With CCSD(T)//ωB97X-D3(BJ), we obtain for the gas-phase dissociative ionization e⁻ + Ga(allyl) → Ga⁺ + allyl + 2 e⁻ (remark: not checked against measurements) a thermochemical onset at 0 K of 8.25 eV.

With rev-vdW-DF2, we obtain for the formation of Mo(C6H6)* and cyclo[CCHCHCHCHCH]* from Mo(cyclo[CCHCHCHCHCH])(C6H6)* on the Mo3Si(110) surface terminated by Si atoms a dTS(Mo-C), breaking bond of 3.04 Å, an abs(ν_imag) at the TS, rigid slab of 91 cm⁻¹, a total net Bader charge of the adsorbed species in the TS geometry of -0.29 e and a zero-point energy contribution to the forward activation barrier of -0.02 eV.

With HSE06//r2SCAN+rVV10, we obtain for Si(111), with one H on each top Si atom, after adsorbing 10.4 H per nm² (1.15 nm² cell) (remark: a rebuilt layer, which a real surface needn't reach; r2SCAN+rVV10 missed its lab check on level shifts) a highest occupied state of the slab relative to the vacuum level of -5.21 eV and a LUMO energy of the slab with respect to the vacuum level of -3.31 eV.

Calculations on a Ga atom (neighbours O at 1.84, 1.84 and 1.94 Å; nearest metal Ga at 3.01 Å; 1.75 Å from the defect) with the most spin in its sphere at an O vacancy (charge +1; the missing O was bonded to 3 Ga; nearest metals Ga at 1.8 Å, Ga at 1.9 Å, Ga at 2.9 Å, Zn at 3.7 Å and Ga at 3.7 Å) in amorphous Ga-Zn oxide (Ga:Zn = 5:1) with LAK on r2SCAN geometries (remark: a learned potential made the glass; this form is never the stable one in HSE06) yield a s contribution to the local spin moment in the PAW sphere of 0.160 electrons, a p-orbital spin population in the atom's PAW sphere of 0.122 electrons and a d spin density integrated over the atom's PAW sphere of -0.004 electrons.